Simulation summary

[r2SCAN] La3NiSn3Ge2 [P-62m]: per-atom electron population of the occupied Sn(5s) states = 1.4, barycentre of the filled part of the Sn 5s band referenced to the Fermi energy = -7.45 eV, per-atom electron population of the occupied Sn(5p) states = 2.6, barycentre of the filled part of the Sn 5p band referenced to the Fermi energy = -3.04 eV, per-atom electron population of the occupied Ge(4s) states = 1.4, barycentre of the filled part of the Ge 4s band referenced to the Fermi energy = -8.30 eV